crystal  case  functional  remark  lower bound on the orders of magnitude by which uptake is faster on W(110) than on SiOCH at 150 °C  upper bound for the uptake rate on W(110) relative to that on SiOCH, as log10, at 150 °C
bare W(110) versus methylated amorphous SiO2 (a model of SiOCH), with 2.8 Si-CH3 and 1.4 OH per nm²  initial uptake of bis(ethylcyclopentadienyl)ruthenium after the inhibitor trimethoxy(propyl)silane (100 Pa; a layer with a one-molecule gap in each cell wherever it stays), under 10 Pa of precursor  transition-state theory on optB88-vdW//r2SCAN+rVV10 (no better than guessing on published processes)  r2SCAN+rVV10 missed its lab check on sticking probabilities; first steps on ideal surfaces, not a film's selectivity; one patch of a glass that a learned potential made; the limits are for a further step that takes 1 s or no time; the slab may have a lower form; this approach missed its lab check on selectivity  14.4  18.1